Calculated properties

DFT (PBE) gives a FeCo(001) slab (Imma) (4.0 Å thick film) a net spin moment of 2.32 μ_B/atom.
revPBE gives a CoFeO$_{2}$(110) slab (P4/mmm) (8.5 Å thick film) (remark: not the ground state) a net spin moment of 1.75 μ_B/atom.
DFT (r2SCAN) gives an Al$_{2}$CuCo(110) slab (P4/mmm) (6.1 Å thick film) (remark: doubtful) a net spin moment of 0.24 μ_B/atom.
DFT (PBE) gives a CoRh(11$\bar{2}$0) slab (P$\bar{6}$m2) (6.6 Å thick film) a net spin moment of 1.42 μ_B/atom.
revPBE predicts that NbFeO$_{4}$ (Cmmm) (remark: not the ground state) has a net spin moment of 0.83 μ_B/atom.
DFT (PBEsol) predicts that Fe3Co2Ni (Cmmm) has a net spin moment of 2.03 μ_B/atom.
DFT (PBE) predicts that cubic perovskite KMnF3 (Pm-3m) has a net spin moment of 1.00 μ_B/atom.
DFT (PBE) predicts that a CrTi$_{2}$N$_{3}$(010) slab (Immm) (8.4 Å thick film) has a net spin moment of 0.39 μ_B/atom.
DFT (r2SCAN) gives a TaCrO$_{4}$(110) slab (I4$_{1}$md) (9.3 Å thick film) a net spin moment of 0.50 μ_B/atom.
DFT (PBE) gives BaSrCuO3 (Pmmn) (remark: doubtful) a net spin moment of 0.04 μ_B/atom.
WC predicts that a two-dimensional crystal of CrSiTe$_{3}$ has a net spin moment of 0.60 μ_B/atom.
DFT (PBE) gives the (111) surface of CoCu2 (Fm-3m) (12.8 Å film) (remark: doubtful: the cells may differ in a second way, such as a distortion that only some of them made, so their differences needn't come from the stated change) a net spin moment of 0.53 μ_B/atom.